## BeCu₂GeS₄ (No. 82), elements: metals
HSE results
minimum swap energy ΔE_swap over pairs of unlike atoms: 0.66 eV

## ZnRhSc (No. 107)
r²SCAN results
theoretical bandgap: 0.00 eV

## GaMg₂SbO₆ (No. 146), (10-17) surface
r²SCAN results
remark: may be polar
surface energy per unit area: 1.37 J/m²

## CoNiSi2 (P21/m)
r²SCAN results
formation energy from the elements: -0.45 eV/atom